First-principles data

According to r2SCAN on HSE06 geometries, a complex of Mg replacing Al and a H interstitial in AlN (charge +1, spin 1/2, about Cs symmetry, nucleus: H with 1 N at 1.03 Å, part of the defect, 4.31 Å from the atom with the most spin) has an A_iso(¹H) of -0.65 MHz, a ¹H anisotropic hyperfine constant b (A∥ = a + 2b) of 0.71 MHz and a local spin population from Voronoi analysis of 0.000 electrons.

At the r2SCAN+rVV10 level, a surface Ta atom (bonded to 5 N, and to C of the adsorbate; 0.5 Å below the adsorbate-free surface's top heavy atom; one of 2 alike) beside intact adsorbed pyrrole on distorted cubic TaN(100) without adsorbates (θ = 0.65 nm⁻²) (remark: the thin slab distorts; the surface is metastable, as it has a lower form) shows a minimum bond distance r_min(Ta–N) of 2.19 Å, a longest Ta–N bond of 2.35 Å and a Ta–C bond length to the adsorbate of 2.29 Å.

At the HSE level, a complex of Lu replacing Hf and Si replacing Hf in m-HfO2 (charge 0, spin 1/2, about C1 symmetry, nucleus: Lu with 7 O at 2.13 to 2.85 Å, part of the defect, 4.64 Å from the atom with the most spin) (remark: a lower, rearranged state exists) shows a local spin population from Voronoi analysis of 0.003 electrons, a p-orbital spin population in the atom's PAW sphere of 0.001 electrons and a Nf↑ − Nf↓ in the atom's PAW sphere of 0.001 electrons.

At the rev-vdW-DF2 on r2SCAN+rVV10 geometries level, one Ne atom on free-standing graphene with a divacancy whose 4 rim atoms are replaced by N (remark: r2SCAN+rVV10 missed its lab check on the few such cases measured; partly strain, at r2SCAN+rVV10's lattice constant) shows a permeation TS energy (gas-phase reference) of 3.07 eV and an activation barrier Ea for the physisorbed species to penetrate the sheet of 3.12 eV.

At the LAK ΔSCF on r2SCAN geometries level, the nearest metal to an H on metal at an O vacancy holding one H (charge +1) in amorphous In-Ga-Zn oxide (In:Ga:Zn = 5:1:6) (remark: not checked against measurements; a learned potential made the glass) shows a dispersion (1 s.d.) of gallium 2p core-level shifts among the 6 such sites occupied by gallium of 0.22 eV.

At the GGA-PBEsol level, wurtzite-type AlN containing 2.08 at.% substitutional arsenic on an anion basis (zero stress, Al48N47As supercell, homogeneous polarization switching via the layered hexagonal phase) (remark: the same calculation in r2SCAN+rVV10 missed its lab check; real films switch at far lower fields) shows an intrinsic coercive field for forward switching, from the steepest slope of the energy path of 28.1 MV/cm and an Ec,int from the path's maximum slope, backward direction of 28.1 MV/cm.

At the r2SCAN with a full core hole level, an O atom (neighbours Ga at 1.81 Å (which has 4 O), In at 2.10 Å (5 O), In at 2.16 Å (6 O)) in amorphous oxide with a metal composition of In:Ga:Zn = 5:1:3 (pristine structure from quench run 5, 1 eV line broadening, absolute energy scale set by the measured peak of ZnO) (remark: not checked against measurements; a learned potential made the glass) shows an absolute height of the 1st of 3 peaks in the oxygen K-edge absorption spectrum of 0.96 Mb, an O K-edge absorption cross section at the 2nd of 3 peaks of 0.85 Mb and an O K-edge XAS peak height (absolute cross section, 3rd of 3 peaks) of 0.44 Mb.

According to r²SCAN, an O atom (bonded to 3 Ga; 2.54 Å from the defect) at an O vacancy (charge +2; the missing O was bonded to 3 Ga; nearest metals Ga at 1.4 Å, Ga at 2.0 Å, Ga at 2.3 Å, Ga at 2.7 Å and Ga at 3.3 Å) in Ga2O3 in the amorphous state (remark: not checked against measurements; a learned potential made the glass; without the cell's charged background, about 0.2 eV higher per unit of positive charge; with the core hole its sign may differ) has an initial-state O 1s core-level binding energy shift relative to the O average in the defect-free film of -0.25 eV and an O 1s BE shift (initial state only, same atom, defective minus pristine) of -0.09 eV.

At the r2SCAN with a full core hole level, the mean spectrum of 64 random O atoms in amorphous InGaZnO4 (cooled at 270 K/ps) (defect-free, 1 eV broadening, energy scale calibrated to ZnO's measured peak) (remark: such values missed their lab check; a learned potential made the glass) shows a photon energy at which the O K-edge absorption cross section first reaches 0.25 Mb of 531.92 eV, an O K-edge XAS centroid (528–548 eV) of 538.50 eV and a X-ray energy at which the O K-edge absorption has its only peak of 534.3 eV.

At the r²SCAN level, Si replacing P in ordered In0.5Al0.5P in P-4m2 shows a Q_Bader(Si), q = +1 of -1.13 e, a Q_Bader(Si), q = 0 of -1.27 e and a Q_Bader(Si), q = -1 of -1.39 e.

According to PBEsol + Landauer transport, Σ3 (111)[1-10] symmetric tilt grain boundary of CsCl-structured RuAl with substitutional Zn on Ru sites (solute coverage 6.49 atoms/nm²) (remark: the same calculation in r2SCAN missed its lab check on pure metals' clean boundaries; may not be converged) has a ΔRA relative to the clean boundary of 0.52 fΩ m², a RA product of 2.02 fΩ m², a mean electron reflectivity of 73.7 % and a Landauer–Büttiker conductance per unit area of 0.3646 ×10¹⁵ S/m².

According to HSE06 at r2SCAN's lattice, a complex of P replacing Si and a N interstitial in 4H-SiC in P63mc (4H polytype, charge +1, C1 symmetry, local vibrational mode: the highest of 4, mainly a stretch of C-N) has a harmonic frequency of 1401 1/cm.

According to r2SCAN+rVV10, the reaction SiH3(NiPr2) → SiH3* + NiPr2* (dissociative adsorption) on pristine InP(110) surface (1.47 nm² supercell) has a zero-point correction to Ea from the adsorbed state of -0.03 eV, a zero-point vibrational energy (ZPVE) correction to the TS energy, relative to the separated reactants of -0.02 eV, a zero-point vibrational energy (ZPVE) correction to the adsorption energy of the reactant before it reacts of 0.02 eV and a ΔZPE of reaction (separated reactants → product) of -0.04 eV.

According to optB88-vdW//rev-vdW-DF2, SiH2CH3 adsorbed on an IrSi(011) slab (axes b < a < c), Si-terminated and precovered with 19.1 Ir per nm² (supercell area of 1.57 nm²) (remark: the same calculation in rev-vdW-DF2 missed its lab check on clean surfaces; an adsorbed state may be short-lived) has a formation energy E_f with respect to gaseous CH4, SiH4 and H2 of -1.37 eV and a weakening of adsorption relative to the clean surface (positive if weaker) of -0.17 eV.

At the r²SCAN level, F at a vacancy trap on the N sublattice of Nb2N in P-31m (minimum-energy N site, F bound to 6 Nb, vacancy formation energy included, F precursor HF liberating H2, N referenced to the pure element) (remark: not checked against measurements) shows a solution energy without ZPE correction of 4.67 eV and a heat of solution with zero-point correction of 4.60 eV.

According to HSE06 on r2SCAN geometries, a Zn atom (bonded to 4 O at 1.93 to 2.04 Å) in amorphous In-Ga-Zn oxide (In:Ga:Zn = 1:3:6) (defect-free, quenched sample 6) (remark: such values missed their lab check; a learned potential made the glass) has a ⁶⁷Zn C_Q of 17.8 MHz.